DFT results

RhCoAl2 (P4/mmm)
functional: GGA-PBEsol
ΔHf: -0.84 eV per atom

YCu4 (I4/mmm), (0 0 1) slab, slab thickness = 8.9 Å
functional: optB86b-vdW
calculated energy band gap: 0.00 eV